DFT results

The band of the O-H stretch of OH bonded to two Al (the higher in wavenumber of 2 such; 3 modes per cell) at the reacting site before the step O-H* + Si(nPr)Cl3 → O-Si(nPr)Cl2* + HCl on hydroxylated (0001) surface of α-Al$_2$O$_3$ at a bridging OH coverage of 15.3 nm⁻² (1.4 nm² surface cell) was studied in r²SCAN+rVV10 (remark: such values missed their lab check in r2SCAN+rVV10), where its harmonic band position averaged over modes with intensities as weights equals 3865 1/cm, its band position with Morse anharmonic correction equals 3678 1/cm and its harmonic frequency of the deuterated isotopologue (D replacing H) equals 2813 1/cm.
The band of the rock of CH3 bonded to Al (mixed with the motion of the slab's own bonds; the higher in wavenumber of 2 such; 2 modes per cell) at the reacting site after the step Hf-O-H* + AlMe3 → Hf-O-AlMe2* + CH4 (earlier: HfCl4 binds at O-H and loses Cl as HCl, then H2O replaces the grafted group's Cl with OH, releasing HCl (three times)) on (101) surface of α-cristobalite SiO$_2$ with 4.9 Q³ silanols/nm² (1.6 nm² surface cell) was studied in PBEsol (remark: such values missed their lab check in r2SCAN+rVV10; the product may have lower forms; less sure, as it couples to atoms that were held), where its harmonic band position averaged over modes with intensities as weights equals 703 1/cm.